Simulation summary

We ran SevenNet-0 (machine-learned potential) on BiTiSr2O6 (P4/mmm, No. 123) and found that its enthalpy of formation is -2.4 eV per atom.
When Sn3Pt2 (P63/mmc, No. 194) is calculated with DFT (PBE), the enthalpy of formation is -0.5 eV per atom.